Calculated properties

crystal; space group; system; theory; remark; result
unmodified silver (111); -; ordered monolayer of the alcohol C4H10O (R-OH → RO* + ½ H2, R = butyl); r²SCAN+rVV10 on rev-vdW-DF2 geometries; "not checked against measurements; a small difference, which magnifies errors"; "reaction energy per added molecule (on going from 3.97 to 4.63 per nm², negative if favourable) -0.2 eV; reaction energy per added molecule (on going from 4.63 to 5.56 per nm², negative if favourable) 0.0 eV"
an N vacancy with added Cl near the interface of Si3N4 on the polar faces of Al0.25Ga0.75N; -; 1.2 Å into the amorphous Si3N4 from interface 1, the metal face, (0001), of Al0.25Ga0.75N against Si3N4; HSE06; one site in one model; "net spin moment (charge state +1) 1 μB; length of the Cl atom's shortest bond, to Si (charge state +1) 2.140 Å; intrinsic atomic orbital (IAO) charge of the Cl atom (charge state +1) -0.07 e; largest Hirshfeld spin of one atom, on Si (charge state +1) 0.46 μB"
ZB gallium(III) arsenide; -; point defect Pt_i, charge +1, spin 1/2, about C1 symmetry, nucleus: Pt with 3 As at 2.36 to 2.62 Å and 3 Ga at 2.43 to 2.73 Å, part of the defect, 2.36 Å from the atom with the most spin; DD-PBE0 on HSE06 geometries; "transition-metal guests' couplings missed their lab check; the orbital term is left out, and may be large"; axial ¹⁹⁵Pt hyperfine coupling b (A∥ = a + 2b) -63.6 MHz
corundum (aluminium oxide); -; point defect Co_Al, total spin moment of 3 μB in the -1 charge state and 2 μB in the -2 charge state; r2SCAN; this method missed its lab check; "transition level above valence band (-1/-2) 5.74 eV; transition level below conduction band (-1/-2) 1.41 eV"
α-cristobalite SiO2(101) with 4.9 Q³ silanols/nm²; -; "Se atom (in C3H9ClSbSeSi; bonded to Si and Sb; accepting an H bond from O) of the adsorbed product of the step O-SbCl2* + Se(SiMe3)2 → O-SbCl(Se(SiMe3))* + SiMe3Cl (earlier: SbCl3 binds at O-H and loses Cl as HCl), θ = 0.61 nm⁻²"; HSE06 ΔSCF on r²SCAN+rVV10 geometries; "its lab check passed, but had no case like this; its calibration, in a metal, may not carry over; the product may have lower forms; less sure, as electrons probably drifted into a level that the hole pulls down"; core-level Se 3d5/2 binding energy (from the vacuum level of the adsorbate-free surface, calibrated to one measured line) 59.94 eV
a shorted capacitor of polar (Pca21) ZrO2 (001) between Mo(110) electrodes; -; 8 cation planes thick, bcc Mo strained to fit the film, abrupt single-domain model, polarization counted from cubic fluorite, with 1/2 H added for each outermost cation at its top interface, polarized away from the top interface; r²SCAN+rVV10; not checked against measurements; "out-of-plane zero-field polarization of the structure in the film's middle (counted from cubic fluorite) 51.9 μC/cm²; electric displacement field in the film's middle 51.4 μC/cm²; out-of-plane strain in the film's middle (relative to the bulk at the same in-plane lattice) 0.0 %; mean out-of-plane polar cation-anion offset in the bulk 0.29 Å"
scandium trialuminide; Pm-3m, cubic; Br trapped at a vacancy of Al; r²SCAN+rVV10 on rescaled r²SCAN geometries; not checked against measurements; "log10 of the vacancies per host atom needed to trap half of the Br (100 °C) -51.3; log10 of the vacancies per host atom needed to trap half of the Br (400 °C) -28.5; log10 of the vacancies per host atom needed to trap half of the Br (800 °C) -17.9"
B–O bond cleavage in B(OH)2-OSi(OH)3 (a borosilicate glass cluster model) by HF in aqueous solution; -; 1 further explicit water, [etchant] = 1 M, associative path, not the lowest found; DLPNO-CCSD(T)/CBS//B3LYP-D4 plus ωB97M-V/SMD solvation; this method missed its lab check; Gibbs energy barrier at 25 °C (largest rise from the reactants or any minimum reached first) 80.0 kJ/mol
copper; Fm-3m, cubic; Ni-Cl pair (Ni on Cu's site and Cl on Cu's site), 108-site supercell, pair separation 3.72 Å, lattice-site separation 3.57 Å, 4 common host neighbors; RPBE on rescaled r²SCAN geometries; the same calculation in r2SCAN missed its lab check on indium's pairs in Cu and Ag; binding energy (positive if they attract) -0.021 eV
a-SiC:H with 42 at.% H (modeled as Si40C44H60); -; reaction Si-H + HBr → Si-Br + H2 of one molecule with one Si-H bond, lowest-lying among such bonds considered; r²SCAN+rVV10; "barely checked against measurements; the glass is a bond-switching model; probably about 0.2 eV too low, to judge by coupled cluster on molecules"; transition-state energy (relative to the free gas and the empty glass) 0.43 eV
nitrided SiO2 on Si(110); -; "Si atom (bonded to 3 O at 1.60 to 1.61 Å and 1 N at 1.73 Å; bonded to the added O; 0.8 Å into the amorphous SiO2 from the interface) at an N dangling bond (backed by two Si) with O in place of the N (charge 0; 0.1 Å into the amorphous SiO2 from the interface) in a stack"; PBEsol ΔSCF on HSE06 geometries; "atoms' shifts narrowly missed their lab check; one small model of the interface; the frozen core made Si's shifts 12% too large in test molecules"; "core-level Si 2p binding-energy shift (relative to the same atom without the defect) 0.33 eV; initial-state part of the Si 2p shift (relative to the same atom without the defect) 0.24 eV; final-state (screening) part of the Si 2p shift (relative to the same atom without the defect) 0.09 eV"
zinc-blende CdTe; F-43m; As on Te's site next to Cl on Te's site, charge 0, atom: As with 4 Cd at 2.54 to 2.60 Å, part of the defect; PBEsol ΔSCF on r²SCAN geometries; such values missed their lab check; core-level As 3d binding-energy shift (relative to As on Te's site at charge -1) 0.34 eV
carbon; Fd-3m, cubic; H_i–Mg_C complex, total spin moment of 2 μB in the +1 charge state and 1 μB in the 0 charge state; r2SCAN; such energies were too low in their lab check; "vertical photoionization energy (electron release from charge 0) 3.74 eV; vertical emission energy if radiative (hole capture at charge 0) 0.62 eV"
wet HF etch of the Si-O bond in Si(CH2Cl)(CH3)2-OSiH3, a cluster representing a silylated oxide or low-k film; -; 3 extra explicit H2O, [etchant] = 1 M, associative pathway; LC-ωPBE-D3(BJ)/SMD//B3LYP-D4; this method missed its lab check; "Gibbs energy barrier at 25 °C (largest rise from the reactants or any minimum reached first) 104.6 kJ/mol; log10 of the Eyring rate per bond in s⁻¹ (25 °C, 1 mol/L of etchant) -5.5"
the reaction (CH3)3CNH2* → (CH3)3CNH* + H* on Mo(110) precovered with 5.3 I per nm²; -; 1.12 nm² cell; rev-vdW-DF2; the layer rearranges into a higher form than its reference, and a lower one may exist; "N-H distance in the transition state (breaking bond) 1.50 Å; magnitude of the transition state's imaginary frequency (rigid slab) 1262 cm-1; net Bader charge on the adsorbate in the transition state -0.36 e; zero-point correction to the forward barrier -0.22 eV"
Si(100)-(2×1), with one H on each dimer atom, then modified (added HCl: 3.4 per nm²); -; recoil ejection of H from the surface, kick along the outward normal to the H atom, which has 1 H-Si bond to the surface and lies 2.10 Å below the highest atom, 1.18 nm² cell at 0 K; HSE06 on r²SCAN geometries; the same calculation in r2SCAN missed its lab check on differences between elements' cohesive energies; frozen-atom removal energy (to take neutral H far away with every atom frozen) 3.48 eV
4H-carborundum; P63mc, hexagonal; P_Si–C_Si complex, lowest formation energy configuration for each q; HSE06; not checked against measurements; "relaxation volume (charge -1, Fermi level at the valence band top) -7.0 Å³; relaxation volume (charge -1, Fermi level at the conduction band bottom) -7.4 Å³; slope of the formation energy with tensile biaxial strain in the (001) plane (charge -1, Fermi level at the valence band top) 139 meV/%; slope of the formation energy with tensile strain under uniaxial stress along [100] (charge -1, Fermi level at the valence band top, minimum over orientations) -19 meV/%; slope of the formation energy with tensile strain under uniaxial stress along [100] (charge -1, Fermi level at the valence band top, maximum over orientations) 175 meV/%"
amorphous InGaZnO4 with 6.9 OH per nm²; -; band of the Ga-C stretch of CH3 bonded to Ga (one mode per cell) at the reacting site after the step O-GaMe2* + H2O → O-GaMe(OH)* + CH4 (earlier: GaMe3 binds at O-H and loses Me as CH4), 1.2 nm² cell; rev-vdW-DF2; "one small patch, and a learned potential made the glass; the product may have lower forms"; mean length of the stretching bonds 1.946 Å
amorphous mixed oxide of indium, gallium and zinc in the atomic proportions 2:3:1; -; Ga atom (bonded to 5 O at 1.89 to 2.13 Å), sample 5, generated by quenching, no defect introduced; LAK on r²SCAN geometries; "such values missed their lab check; a learned potential made the glass"; quadrupole coupling C_Q of ⁷¹Ga 9.0 MHz
polar o-HfO2 co-doped on the cation sublattice with Mg (3.12%) and W (3.12%); -; 0 GPa, one Hf30MgWO64 quasirandom supercell, spatially uniform +P to −P switching, tetragonal pathway; r²SCAN+rVV10; "this method missed its lab check; the tetragonal structure is no minimum here, so the path may pass by others; real films switch at far lower fields"; "intrinsic coercive field from the path's steepest slope (forward) 16.0 MV/cm; intrinsic coercive field from the path's steepest slope (backward) 16.5 MV/cm"
a-InZnO (In:Zn = 5:1); -; "O atom (of a hydroxyl; neighbours In at 2.26 Å (which has 6 O), In at 2.30 Å (5 O), In at 2.33 Å (6 O); H at 1.007 Å; 1.01 Å from the defect) at interstitial H (charge +1; as a hydroxyl; nearest metals In at 2.6 Å, In at 2.7 Å, In at 2.8 Å, In at 2.9 Å and In at 3.0 Å), broadening width 1 eV, energies corrected to reproduce the experimental peak in ZnO"; r²SCAN with a full core hole; "such values missed their lab check; a learned potential made the glass"; "onset of the O K-edge absorption (where the cross-section reaches 0.25 Mb) 532.69 eV; centroid of the O K-edge absorption (over 528 to 548 eV) 539.24 eV; peak energy of the O K-edge absorption (1st of 3 peaks) 534.3 eV; peak energy of the O K-edge absorption (2nd of 3 peaks) 539.0 eV; peak energy of the O K-edge absorption (3rd of 3 peaks) 545.0 eV"
wurtzite aluminium nitride; P63mc, hexagonal; N_i–N_i complex, charge state -2, Cs symmetry; HSE06 at r²SCAN's lattice; -; "bond length N-N (the shortest at the defect) 1.497 Å; bond length N-N (the 2nd shortest at the defect) 1.518 Å"
SrTiO3 (amorphous); -; reaction Ti-O + NH3 → Ti-NH2 + H-O of one molecule with one Ti-O bond, at one 1.92 Å bond picked as typical, with the attacked Ti bonded to 5 O, and the leaving O to 3 Ti and 2 Sr at angles of 84°, 92°, 102° and 114° to the bond; transition-state theory on r²SCAN+rVV10; "not checked against measurements; a learned potential made the glass; other bonds change too; the search is unsure in glasses with a metal; the attacked bond doesn't fully break; no tunnelling or back reaction"; "log10 of the rate per bond in s⁻¹ (in equilibrium with the gas at 1 bar, 400 °C) -10.5; log10 of the rate per bond in s⁻¹ (in equilibrium with the gas at 1 bar, 900 °C) -3.9"
the third transition state in the aqueous cleavage of the Si-N bond of SiH(OH)2-NHSiH3 (a cluster model of silicon nitride) by water (helped by NH3); -; "3 further explicit waters, etchant at 1 mol/L, associative path; at this point: Si-N breaks"; B3LYP-D4/C-PCM; -; "Si-N distance (bond to the leaving group) 2.407 Å; magnitude of the imaginary frequency 119 cm-1"
the product complex of the gas-phase ligand exchange Ga(CH3)3 + SiF4 → Ga(CH3)2F + SiF3CH3; -; singlet; ωB97X-D3(BJ); -; "Si-C distance (bond that the reaction forms) 1.82 Å; Si-C Mayer bond order (bond that the reaction forms) 1.20"
a shorted capacitor of wurtzite Al0.67Sc0.33N (0001) on Ti-ended TiN(111) and under W(110); -; 8 cation planes thick, ordered alloy with zigzag chains of the rarer cation, rock-salt TiN and bcc W strained to fit the film, abrupt single-domain model; LDA on r²SCAN+rVV10 geometries; "not checked against measurements; the bottom electrode is strained by up to 5.6%"; "difference between the polarities in the two interfaces' mean electron barrier (polarized up minus down) -0.28 eV; energy difference between the polarities (polarized up minus down) -1.10 J/m²"
substitutional Cu–V_Ni pair diffusion along the Σ3 (111)[1-10] symmetric tilt grain boundary in CsCl-type NiAl; -; -; RPBE; not checked against measurements; segregation energy from the same defect in bulk NiAl (negative if bound) -0.38 eV
interstitial hydrogen in amorphous indium aluminum zinc oxide (In:Al:Zn = 3:1:2); -; -; r2SCAN; "a learned potential made the glass; not checked against measurements; the RPA puts such levels lower in energy"; standard deviation over sites of the transition level (+1/-1, counting only the hydride at -1) 0.19 eV
the gas-phase ligand exchange SiF4 + TiCl4 → SiClF3 + TiCl3F; -; -; PW6B95-D3(BJ)//ωB97X-D3(BJ); not checked against measurements; reaction enthalpy at 298 K 33.6 kJ/mol
molybdenum mononitride; Pnma, orthorhombic; point defect Ga_N, chemical-potential range limited by precipitation of the pure elements or by vacancies forming spontaneously, without other compounds as competing phases; PBEsol on r²SCAN geometries; "not checked against measurements; the perfect host can distort, which makes this less sure"; "solution energy (Mo-rich, Ga from bulk Ga) 4.11 eV; solution energy (N-rich, Ga from bulk Ga) 5.18 eV"
amorphous Ga2O3; -; "Ga atom (bonded to 5 O; to 4 O without the defect; 3.78 Å from the defect) at interstitial H (charge -1; as a hydroxyl; nearest metals Ga at 2.5 Å, Ga at 2.5 Å, Ga at 2.8 Å, Ga at 2.9 Å and Ga at 3.1 Å)"; r2SCAN; "such values missed their lab check; a learned potential made the glass; metals trap two of the electrons"; "quadrupole coupling C_Q of ⁷¹Ga 18.2 MHz; field-gradient asymmetry η 0.84"
zinc-blende boron monoarsenide; -; diffusion of interstitial hafnium, path: the lowest for long-range travel, charge 0; DD-r²SCAN; not checked against measurements; "lowest principal value of the saddle's elastic dipole less the ground state's orientation average (positive if it expands the crystal) -3.9 eV; middle principal value of the saddle's elastic dipole less the ground state's orientation average (positive if it expands the crystal) 2.2 eV; highest principal value of the saddle's elastic dipole less the ground state's orientation average (positive if it expands the crystal) 21.2 eV"